Relaxed structures from a DFT study of N on O's site near the interface of amorphous Al2O3 on amorphous In3GaZn2O8

They can include metastable forms and reference structures, such as a clean host or a free molecule. Learned potentials proposed many of the starting structures, and made any amorphous part.

A periodic cell (Al52Ga10In30NO157Zn20, charge +2, net moment 1 μB), relaxed in r2SCAN:
270
Lattice="11 0 0 0 11 0 0 0 26.1985" pbc="T T T"
O 0.267 10.033 0.249
O 7.503 9.443 0.285
In 8.225 3.419 0.38
In 2.545 3.834 0.613
Zn 6.784 0.214 0.675
Zn 3.531 0.386 0.742
O 5.54 7.16 0.666
O 9.072 5.156 0.958
Ga 5.742 5.273 1.055
In 10.939 6.027 1.093
In 3.449 7.452 1.109
In 9.36 9.084 1.071
O 5.954 3.208 1.189
O 1.265 7.679 1.201
O 3.861 5.243 1.442
Zn 0.024 2.545 1.627
O 3.215 9.725 1.729
O 9.168 2.248 1.835
O 3.238 2.132 1.874
Zn 1.302 9.646 1.972
O 0.897 4.238 2.21
O 5.837 0.217 2.347
O 9.545 7.383 2.389
O 0.836 0.832 2.543
Zn 8.433 5.627 2.709
O 8.91 10.38 2.73
O 6.512 5.711 2.819
In 5.249 2.189 2.853
O 3.784 7.336 3.181
Ga 2.337 1.546 3.419
Zn 4.181 5.359 3.447
Ga 10.383 0.15 3.504
In 4.227 9.491 3.555
Zn 8.827 2.726 3.655
O 0.251 9.446 3.74
O 7.059 1.994 4.045
O 6.146 8.961 4.014
In 7.19 10.76 3.958
O 9.427 4.552 4.061
Ga 10.109 7.883 4.072
O 3.69 0.519 4.176
O 4.763 3.693 4.282
In 0.649 4.577 4.292
Zn 2.321 7.211 4.51
O 0.437 6.75 4.594
In 6.61 7.042 4.628
O 9.981 1.436 4.712
O 1.769 2.698 4.723
O 2.645 5.33 4.818
O 8.637 7.711 5.18
O 2.997 8.87 5.264
Zn 1.176 9.619 5.496
In 6.34 3.033 5.696
O 7.022 5.118 5.707
O 7.355 10.944 6.019
In 3.295 3.867 6.073
Zn 3.696 0.454 6.175
In 9.034 4.824 6.181
O 5.297 7.027 6.255
Zn 1.044 1.897 6.357
O 0.069 4.325 6.367
O 10.295 9.98 6.431
O 4.577 2.208 6.519
O 1.815 0.07 6.581
In 9.171 0.869 6.581
O 8.201 2.892 6.767
In 3.959 8.28 7.123
Zn 0.588 5.936 7.212
O 0.944 8.318 7.24
In 9.071 8.429 7.232
Zn 6 5.624 7.356
O 4.492 10.304 7.532
O 2.14 2.971 7.642
O 9.615 6.368 7.605
N 1.843 7.356 7.561
O 10.896 1.285 7.835
O 4.354 4.684 7.968
Ga 0.574 10.386 7.998
In 6.507 10.731 8.013
O 7.255 8.683 8.23
O 8.365 0.623 8.513
In 4.022 2.589 8.652
O 5.969 1.741 8.804
In 7.797 2.777 8.912
O 6.984 4.879 8.894
O 10.093 9.393 9.014
In 0.466 2.92 9.148
O 4.149 8.118 9.241
Zn 8.795 5.634 9.291
O 9.566 3.833 9.534
O 1.684 9.968 9.479
Zn 2.374 7.46 9.724
In 3.863 10.171 9.783
O 3.27 1.174 10.004
In 4.991 5.181 10.044
O 5.995 10.333 10.185
In 9.278 0.105 10.298
In 6.803 8.357 10.27
O 1.929 3.698 10.37
Ga 10.349 8.182 10.419
O 8.729 7.202 10.471
O 10.809 1.454 10.592
O 0.718 7.001 10.574
Zn 1.47 0.456 10.718
O 4.731 3.246 10.664
Zn 5.957 1.544 10.859
O 7.939 1.714 10.918
O 3.321 6.222 11.007
O 6.12 6.535 11.132
Ga 3.114 2.676 11.549
O 9.925 9.566 11.643
In 1.549 5.266 11.837
In 9.315 2.897 11.896
O 3.648 9.52 11.918
Zn 8.037 6.306 12.149
In 4.507 7.493 12.219
O 2.129 1.26 12.337
O 10.846 4.117 12.384
O 6.285 8.694 12.501
O 5.213 1.282 12.644
O 7.973 4.471 12.551
O 2.947 4 12.832
Zn 5.401 10.398 12.768
O 10.022 1.403 13.327
Ga 9.929 8.963 13.381
O 8.667 7.578 13.495
Ga 0.852 1.418 13.614
In 2.44 9.441 13.622
O 0.623 8.329 13.728
O 1.005 5.636 14.049
O 3.47 7.547 13.955
Al 10.977 4.24 14.132
Ga 5.851 2.084 14.154
O 5.678 3.925 14.193
Al 7.525 4.202 14.248
O 7.672 2.396 14.431
Zn 3.836 4.494 14.358
In 7.094 8.517 14.534
O 6.246 10.418 14.62
O 1.274 10.903 14.556
O 0.912 2.875 14.72
O 9.368 9.924 14.855
O 9.438 4.511 14.974
Al 0.739 7.066 14.963
In 9.114 1.083 15.221
O 7.263 5.695 15.316
O 3.054 9.38 15.688
O 10.185 7.243 15.847
Al 3.64 7.64 15.825
O 5.197 1.577 15.869
O 4.028 5.77 15.874
Al 8.944 5.961 15.93
O 5.603 7.683 15.895
Al 6.076 0.059 16.238
O 1.921 6.911 16.223
Al 1.798 10.505 16.25
O 2.974 3.531 16.265
Al 9.728 8.943 16.334
Al 5.752 5.846 16.352
Al 1.201 2.646 16.489
O 8.041 8.45 16.606
O 10.36 2.058 16.686
Al 2.353 5.2 16.668
O 7.754 0.394 16.754
O 2.028 1.134 16.84
Al 4.504 2.866 16.918
O 0.263 9.704 16.919
O 0.608 4.324 17.022
O 5.705 4.173 17.181
Al 9.741 3.575 17.387
O 5.457 9.853 17.369
O 8.848 5.151 17.506
Al 6.496 8.278 17.465
O 7.999 2.875 17.811
O 6.575 6.412 17.937
O 3.845 7.753 17.851
Al 7.22 4.449 18.089
O 2.556 10.254 18.194
Al 7.855 1.217 18.316
Al 4.056 9.409 18.33
O 4.168 2.025 18.412
O 2.513 5.308 18.426
Al 0.794 9.611 18.649
Al 2.503 1.134 18.668
O 1.381 2.57 18.766
Al 2.675 6.969 18.919
Al 1.066 4.378 19.048
O 6.417 0.614 19.169
O 10.149 3.493 19.176
O 1.286 8 19.155
O 6.764 8.564 19.231
O 10.098 9.088 19.24
O 9.271 0.87 19.333
O 0.736 0.198 19.528
Al 10.831 1.844 19.494
O 10.993 5.752 19.453
Al 7.155 6.829 19.663
O 7.434 4.757 19.848
Al 5.014 1.571 19.931
Al 9.376 5.046 19.939
Al 10.612 7.442 19.894
O 8.867 6.819 20.013
O 4.476 9.391 20.138
Al 9.409 10.342 20.233
Al 6.32 10.021 20.272
O 3.294 0.91 20.373
O 3.371 6.804 20.534
O 5.825 2.879 20.93
O 1.807 4.302 20.859
O 5.876 6.43 20.86
O 7.908 10.211 21.067
O 0.381 1.889 21.241
Al 6.069 4.678 21.286
Al 4.756 7.794 21.286
Al 0.882 0.179 21.407
O 5.503 0.403 21.393
Al 3.73 10.524 21.457
O 9.739 4.648 21.631
Al 2.877 5.508 21.613
O 0.08 7.444 21.619
O 2.024 9.837 21.554
O 10.347 10.391 21.712
Al 1.333 3.079 22.028
O 6.081 8.812 21.997
Al 6.403 1.744 22.248
O 4.298 4.607 22.21
Al 1.636 8.143 22.376
Al 0.04 5.747 22.504
O 3.547 8.241 22.597
Al 7.498 9.561 22.647
O 8.082 2.242 22.656
O 7.11 4.835 22.813
O 1.812 6.286 22.785
Al 8.719 4.011 22.927
O 2.697 2.39 22.99
O 0.568 4.002 23.265
O 3.891 10.902 23.286
O 0.901 0.406 23.447
Al 10.401 10.001 23.41
Al 4.061 3.406 23.489
O 8.922 8.889 23.475
O 6.988 0.052 23.611
O 5.517 2.4 23.671
O 9.822 5.884 23.807
Al 2.547 0.837 23.866
O 0.678 8.796 23.875
Al 8.386 1.373 24.209
Al 6.486 5.728 24.23
O 4.943 6.43 24.164
Al 4.066 7.892 24.22
Al 5.325 10.789 24.315
Al 9.186 7.363 24.392
O 9.732 0.274 24.588
O 9.248 3.335 24.566
O 7.496 7.084 24.848
O 5.299 9.096 24.847
Al 10.983 3.787 24.874
O 3.937 3.412 25.281
Al 0.42 0.598 25.368
O 2.743 8.033 25.38
O 2.237 0.613 25.554
O 7.38 1.751 25.648
Al 5.615 2.636 25.576
O 6.513 4.546 25.56
Al 0.965 8.411 25.622
O 5.088 0.783 25.787
O 0.971 4.906 25.836
O 10.205 7.709 25.82
Al 6.477 8.183 25.816
O 0.316 2.316 25.884

A periodic cell (Al52Ga10In30NO157Zn20, charge +3), relaxed in r2SCAN:
270
Lattice="11 0 0 0 11 0 0 0 26.1985" pbc="T T T"
O 0.395 10.149 0.245
In 8.335 3.466 0.323
O 7.532 9.436 0.307
In 2.517 3.722 0.498
O 5.602 7.098 0.632
Zn 6.826 0.172 0.795
Zn 3.57 0.381 0.761
O 9.331 5.143 0.957
Ga 5.752 5.202 1.027
O 6.004 3.159 1.135
In 3.539 7.421 1.104
In 9.432 9.207 1.075
O 1.396 7.796 1.245
O 3.852 5.163 1.373
In 0.154 6.084 1.382
Zn 0.043 2.607 1.622
O 3.325 9.691 1.742
O 9.198 2.281 1.808
O 3.332 2.082 1.909
Zn 1.377 9.783 1.963
O 1.06 4.146 2.314
O 9.509 7.503 2.356
O 5.848 0.124 2.523
O 0.855 0.864 2.589
Zn 8.506 5.743 2.605
O 6.613 5.545 2.711
O 8.92 10.508 2.695
In 5.414 2.169 2.801
O 4.119 7.141 3.182
Zn 3.876 4.992 3.321
Ga 2.343 1.671 3.432
In 4.469 9.575 3.474
Ga 10.369 0.205 3.561
Zn 8.889 2.805 3.615
O 0.644 6.682 3.807
O 0.281 9.511 3.796
O 7.207 1.985 4.028
O 9.459 4.608 4.031
Ga 10.236 7.873 4.009
O 6.292 8.852 4.104
O 4.676 3.488 4.222
In 7.313 10.686 4.213
O 3.306 0.326 4.328
Zn 2.455 7.189 4.255
In 0.616 4.593 4.394
In 6.077 6.791 4.377
O 10.117 1.549 4.784
O 1.751 2.744 4.809
O 2.657 5.353 4.893
Zn 1.745 9.948 5.03
O 3.224 8.758 5.083
O 8.932 7.329 5.189
O 6.812 5.043 5.649
In 6.269 2.876 5.693
O 8.823 10.178 5.718
O 6.227 0.464 5.967
In 8.896 5.149 6.031
Zn 4.164 0.569 6.098
In 3.124 3.932 6.242
Zn 1.012 1.724 6.29
O 5.275 7.05 6.314
O 0.826 8.133 6.415
O 10.954 4.69 6.491
In 9.045 1.078 6.557
O 1.515 10.847 6.632
O 4.441 2.416 6.688
O 8.136 2.989 6.789
In 8.68 8.473 6.984
N 1.578 7.439 7.095
In 3.883 8.306 7.072
Zn 5.825 5.534 7.324
O 1.955 2.843 7.649
O 4.221 10.329 7.649
O 9.24 6.505 7.723
O 10.745 1.272 7.826
Zn 0.193 6.083 7.827
In 6.285 10.823 8.042
O 4.116 4.792 8.125
Ga 0.549 10.543 8.139
O 7.064 8.823 8.262
O 8.201 0.648 8.445
O 10.059 9.405 8.563
O 5.806 1.791 8.851
In 3.771 2.676 8.851
In 7.635 2.832 8.893
O 6.781 4.86 8.923
In 0.309 3.033 9.067
O 3.865 8.051 9.189
Zn 8.54 5.64 9.326
O 9.403 3.863 9.587
O 1.514 10.058 9.622
O 0.457 6.901 9.739
Zn 2.29 7.257 9.813
In 3.694 10.1 9.824
Ga 10.209 8.214 10.047
In 4.915 5.169 10.118
In 9.21 0.172 10.19
O 3.291 1.139 10.229
O 1.905 3.706 10.179
In 6.744 8.432 10.323
O 5.835 10.361 10.252
O 8.612 7.279 10.425
O 10.725 1.528 10.543
Zn 1.395 0.639 10.802
Zn 5.944 1.452 10.819
O 4.733 3.24 10.781
O 7.884 1.678 10.926
O 6.015 6.593 11.133
O 3.198 6.178 11.178
O 9.913 9.537 11.388
Ga 3.526 2.237 11.931
In 9.274 2.883 11.887
In 1.714 4.842 11.908
O 3.624 9.482 11.953
Zn 8.013 6.326 12.128
In 4.476 7.484 12.321
O 10.87 4.012 12.405
O 2.142 1.019 12.521
O 7.955 4.488 12.5
O 6.261 8.716 12.537
O 5.097 1.315 12.69
Zn 5.326 10.385 12.799
O 3.026 3.654 12.982
Ga 9.932 8.96 13.207
O 10.014 1.367 13.317
O 8.65 7.627 13.39
O 0.619 8.282 13.556
In 2.39 9.501 13.646
Ga 0.816 1.354 13.725
O 1.098 5.536 14.023
O 3.396 7.568 14.001
Ga 5.879 2.083 14.218
O 5.698 3.919 14.18
Al 7.541 4.219 14.216
Al 10.985 4.196 14.153
O 7.697 2.394 14.382
Zn 3.845 4.419 14.469
In 7.145 8.582 14.535
O 6.252 10.501 14.604
O 9.373 9.884 14.745
O 1.14 10.828 14.675
O 0.904 2.837 14.775
Al 0.793 7.034 14.836
O 9.425 4.521 14.886
In 9.12 1.066 15.228
O 7.277 5.71 15.284
O 10.215 7.217 15.713
O 3.072 9.414 15.692
Al 3.637 7.659 15.85
O 5.207 1.6 15.911
O 4.044 5.788 15.887
Al 8.969 5.944 15.89
O 5.637 7.708 15.885
O 1.902 6.917 16.18
Al 9.786 8.912 16.234
Al 6.081 0.073 16.262
O 2.987 3.545 16.297
Al 5.78 5.87 16.35
Al 1.8 10.482 16.327
Al 1.203 2.635 16.556
O 8.096 8.46 16.574
O 10.353 2.053 16.715
Al 2.328 5.221 16.678
O 7.769 0.399 16.756
O 2.046 1.125 16.874
Al 4.517 2.888 16.975
O 0.603 4.324 17.037
O 0.252 9.665 16.966
O 5.733 4.19 17.186
O 5.482 9.847 17.371
Al 9.755 3.562 17.454
O 8.869 5.134 17.455
Al 6.555 8.288 17.459
O 8.016 2.865 17.848
O 3.844 7.759 17.836
O 6.624 6.424 17.93
Al 7.257 4.454 18.093
O 2.567 10.231 18.209
Al 7.891 1.201 18.341
O 4.185 2.025 18.45
O 2.513 5.324 18.429
Al 4.087 9.405 18.35
Al 2.515 1.117 18.712
Al 0.8 9.597 18.704
O 1.395 2.578 18.769
Al 2.709 6.973 18.943
Al 1.098 4.385 19.099
O 6.451 0.586 19.185
O 10.163 3.497 19.239
O 1.316 7.986 19.194
O 6.829 8.568 19.223
O 10.146 9.09 19.346
O 9.307 0.871 19.368
Al 10.862 1.849 19.544
O 0.016 5.741 19.523
O 0.783 0.213 19.562
Al 7.206 6.835 19.668
O 7.492 4.748 19.854
Al 5.047 1.536 19.95
Al 9.409 5.046 20.043
Al 10.65 7.439 19.961
O 8.904 6.816 20.069
O 4.526 9.368 20.144
Al 6.375 9.993 20.305
Al 9.459 10.361 20.302
O 3.341 0.868 20.394
O 3.447 6.789 20.528
O 5.895 2.844 20.928
O 1.861 4.302 20.875
O 5.933 6.409 20.852
O 7.955 10.215 21.112
O 0.432 1.918 21.277
Al 6.116 4.658 21.282
Al 4.822 7.773 21.288
O 5.545 0.364 21.419
Al 0.938 0.204 21.463
Al 3.774 10.475 21.501
Al 2.959 5.497 21.611
O 2.056 9.838 21.576
O 0.134 7.434 21.678
O 9.763 4.678 21.753
O 10.395 10.435 21.778
O 6.168 8.769 21.973
Al 1.396 3.095 22.08
Al 6.441 1.705 22.238
O 4.375 4.577 22.184
Al 1.705 8.159 22.41
Al 0.168 5.763 22.559
O 3.636 8.286 22.589
O 8.133 2.124 22.695
Al 7.581 9.484 22.669
O 7.162 4.77 22.803
O 1.943 6.323 22.782
Al 8.712 3.851 22.909
O 2.791 2.384 22.961
O 0.713 4.071 23.313
O 3.948 10.886 23.338
O 0.98 0.444 23.482
Al 4.152 3.387 23.479
O 9.023 8.861 23.505
Al 10.49 10.006 23.471
O 5.591 2.347 23.674
O 7.046 10.947 23.665
Al 2.629 0.873 23.89
O 0.781 8.819 23.902
O 10.192 5.941 24.041
O 5.043 6.409 24.093
Al 8.347 1.187 24.236
Al 6.583 5.705 24.221
Al 4.137 7.853 24.209
Al 5.379 10.726 24.366
Al 9.337 7.372 24.492
O 9.805 0.284 24.632
O 9.291 3.505 24.562
O 7.617 7.046 24.848
O 5.378 9.032 24.847
Al 10.949 4.207 24.881
O 4.025 3.378 25.26
Al 0.484 0.756 25.38
O 2.83 8.019 25.379
O 2.313 0.79 25.588
Al 5.693 2.578 25.573
O 6.595 4.538 25.559
O 7.452 1.727 25.671
Al 1.055 8.453 25.66
O 5.175 0.723 25.843
Al 6.569 8.138 25.82
O 0.396 2.516 25.87
O 1.09 5.085 25.949
O 10.295 7.848 25.894

A periodic cell (Al52Ga10In30NO157Zn20, charge +3, net moment 2 μB), relaxed in r2SCAN:
270
Lattice="11 0 0 0 11 0 0 0 26.1985" pbc="T T T"
O 0.407 10.127 0.245
In 8.348 3.437 0.316
O 7.547 9.387 0.327
In 2.52 3.667 0.494
O 5.596 7.07 0.635
Zn 6.835 0.128 0.768
Zn 3.58 0.335 0.752
O 9.365 5.106 0.962
Ga 5.76 5.171 1.019
O 6.02 3.124 1.119
In 3.531 7.39 1.11
In 9.444 9.151 1.113
O 1.391 7.774 1.242
O 3.856 5.132 1.375
In 0.188 6.038 1.411
Zn 0.06 2.516 1.614
O 3.349 9.657 1.746
O 9.208 2.231 1.783
O 3.371 2.021 1.921
Zn 1.401 9.755 1.958
O 1.102 4.043 2.308
O 9.55 7.454 2.413
O 5.906 0.03 2.53
O 0.894 0.799 2.613
Zn 8.543 5.69 2.618
O 6.645 5.518 2.685
O 8.981 10.434 2.748
In 5.482 2.079 2.767
O 4.122 7.167 3.191
Zn 3.863 4.874 3.29
Ga 2.392 1.603 3.445
In 4.498 9.477 3.477
Ga 10.431 0.125 3.618
Zn 8.946 2.753 3.599
O 0.728 6.594 3.79
O 0.366 9.447 3.841
O 7.269 1.921 4.013
O 9.502 4.563 4.029
Ga 10.348 7.805 4.043
O 4.803 3.449 4.144
O 6.308 8.79 4.2
In 7.373 10.607 4.238
O 3.357 0.237 4.33
In 6.061 6.714 4.347
In 0.666 4.493 4.373
Zn 2.513 7.105 4.39
O 10.152 1.512 4.777
O 1.83 2.662 4.848
O 2.716 5.239 4.853
Zn 1.828 9.903 5.066
O 3.254 8.676 5.213
O 9.137 7.286 5.313
In 6.351 2.939 5.607
O 6.934 5.075 5.641
O 8.893 10.118 5.785
O 6.32 0.422 5.966
Zn 4.295 0.594 6.027
In 9.03 5.143 6.057
Zn 1.093 1.678 6.341
O 5.173 6.88 6.256
In 3.091 3.952 6.352
In 9.078 1.058 6.545
O 0.057 4.528 6.456
O 4.525 2.447 6.605
O 1.514 10.799 6.639
O 8.174 2.977 6.778
O 0.882 8.132 6.92
In 4.155 8.38 7.104
In 8.848 8.409 7.097
Zn 5.892 5.487 7.315
N 1.575 7.3 7.534
O 4.295 10.417 7.634
O 10.778 1.225 7.817
O 2.056 2.737 7.776
O 9.455 6.401 7.832
Zn 0.354 5.686 8.04
In 6.39 10.78 8.021
O 4.169 4.717 8.113
Ga 0.567 10.447 8.14
O 7.066 8.733 8.204
O 8.257 0.647 8.452
In 3.971 2.567 8.744
O 10.067 9.393 8.734
O 5.88 1.726 8.862
In 7.633 2.831 8.867
O 6.793 4.879 8.926
In 0.252 2.964 9.034
O 3.987 8.145 9.174
Zn 8.566 5.628 9.38
O 9.317 3.796 9.644
O 1.113 4.754 9.56
O 1.587 10.034 9.612
Zn 2.275 7.48 9.726
In 3.749 10.185 9.814
In 4.9 5.206 10.103
In 9.226 0.206 10.225
O 3.246 1.223 10.207
O 5.883 10.374 10.222
Ga 10.228 8.259 10.284
In 6.733 8.428 10.306
O 8.61 7.302 10.45
O 10.795 1.534 10.539
O 0.643 7.231 10.644
O 4.705 3.256 10.707
Zn 1.422 0.564 10.824
Zn 5.962 1.442 10.861
O 7.878 1.659 10.962
O 3.243 6.257 11.03
O 6.03 6.604 11.142
O 9.818 9.648 11.506
In 1.434 5.289 11.657
In 9.226 2.955 11.848
Ga 3.491 2.368 11.925
O 3.597 9.566 11.947
Zn 7.956 6.385 12.152
O 10.909 3.989 12.281
In 4.434 7.528 12.258
O 2.124 1.152 12.499
O 7.892 4.528 12.458
O 6.21 8.752 12.527
O 5.034 1.376 12.679
O 2.866 3.931 12.686
Zn 5.267 10.422 12.832
O 9.969 1.457 13.311
Ga 9.877 9.037 13.279
O 8.611 7.672 13.425
In 2.352 9.522 13.642
Ga 0.775 1.433 13.686
O 0.559 8.395 13.66
O 0.964 5.682 13.872
Al 10.98 4.254 14.02
O 3.378 7.599 13.96
O 5.589 3.958 14.115
Ga 5.807 2.128 14.223
Al 7.468 4.251 14.164
Zn 3.719 4.535 14.274
O 7.618 2.447 14.386
In 7.077 8.604 14.535
O 6.196 10.529 14.602
O 1.147 10.921 14.645
O 0.911 2.936 14.714
O 9.414 4.572 14.77
O 9.325 9.961 14.794
Al 0.712 7.082 14.851
In 9.063 1.125 15.21
O 7.234 5.715 15.25
O 10.151 7.253 15.746
O 3.006 9.417 15.687
O 4.003 5.79 15.826
Al 8.945 5.935 15.83
Al 3.593 7.665 15.819
O 5.152 1.614 15.9
O 5.587 7.713 15.874
O 1.863 6.894 16.146
Al 6.042 0.097 16.265
O 2.948 3.558 16.253
Al 5.737 5.87 16.314
Al 9.724 8.954 16.264
Al 1.755 10.524 16.308
Al 1.173 2.672 16.484
O 8.026 8.52 16.57
O 7.726 0.439 16.745
O 10.331 2.097 16.653
Al 2.322 5.222 16.672
O 1.998 1.165 16.875
Al 4.472 2.916 16.947
O 0.219 9.7 16.959
O 0.592 4.326 17.064
O 5.706 4.2 17.151
O 8.842 5.124 17.393
O 5.438 9.861 17.362
Al 9.74 3.567 17.462
Al 6.502 8.293 17.453
O 3.806 7.77 17.819
O 7.994 2.875 17.852
O 6.597 6.424 17.905
Al 7.234 4.468 18.061
O 2.536 10.264 18.199
Al 7.865 1.213 18.34
Al 4.044 9.417 18.341
O 4.163 2.056 18.435
O 2.512 5.326 18.422
Al 2.496 1.148 18.704
Al 0.779 9.611 18.694
O 1.374 2.58 18.827
Al 2.689 6.978 18.94
Al 1.088 4.387 19.089
O 6.426 0.587 19.173
O 10.13 3.498 19.244
O 1.298 7.997 19.178
O 6.792 8.562 19.213
O 10.123 9.089 19.328
O 9.287 0.879 19.361
O 0 5.742 19.511
O 0.745 0.206 19.587
Al 10.844 1.857 19.574
Al 7.187 6.829 19.65
O 7.476 4.764 19.828
Al 5.032 1.547 19.931
Al 9.395 5.049 20.048
Al 10.637 7.441 19.95
O 8.888 6.82 20.062
O 4.5 9.372 20.135
Al 6.356 9.993 20.294
Al 9.455 10.366 20.292
O 3.334 0.878 20.379
O 3.427 6.793 20.523
O 5.916 6.408 20.844
O 5.892 2.847 20.913
O 1.843 4.312 20.88
O 7.945 10.204 21.092
O 0.405 1.913 21.308
Al 6.106 4.66 21.271
Al 4.805 7.776 21.278
O 5.535 0.368 21.409
Al 0.917 0.196 21.48
Al 3.765 10.489 21.487
Al 2.951 5.498 21.611
O 2.053 9.839 21.58
O 0.136 7.427 21.666
O 9.754 4.678 21.756
O 10.376 10.419 21.784
O 6.151 8.77 21.96
Al 1.392 3.094 22.08
Al 6.435 1.709 22.221
O 4.366 4.57 22.178
Al 1.705 8.153 22.409
Al 0.169 5.757 22.557
O 3.63 8.268 22.593
Al 7.577 9.464 22.648
O 8.129 2.109 22.69
O 7.157 4.757 22.792
O 1.939 6.32 22.788
Al 8.709 3.836 22.907
O 2.788 2.375 22.957
O 0.716 4.069 23.316
O 3.949 10.875 23.33
O 0.984 0.426 23.486
Al 4.149 3.379 23.475
O 9.01 8.831 23.495
Al 10.474 9.973 23.471
O 5.59 2.339 23.663
O 7.047 10.916 23.657
Al 2.633 0.863 23.888
O 0.772 8.799 23.902
O 10.204 5.936 24.047
O 5.037 6.382 24.101
Al 8.344 1.152 24.221
Al 6.58 5.682 24.217
Al 4.131 7.827 24.211
Al 5.38 10.695 24.352
Al 9.331 7.354 24.498
O 9.803 0.257 24.625
O 9.296 3.503 24.558
O 5.38 9.006 24.848
Al 10.951 4.209 24.883
O 7.614 7.018 24.85
O 4.031 3.353 25.259
Al 0.488 0.726 25.369
O 2.826 7.999 25.383
O 2.324 0.774 25.587
Al 5.704 2.553 25.56
O 6.602 4.513 25.553
O 7.459 1.7 25.654
Al 1.049 8.431 25.661
O 5.186 0.692 25.834
Al 6.566 8.108 25.823
O 0.405 2.487 25.862
O 10.285 7.833 25.9
O 1.105 5.058 25.963
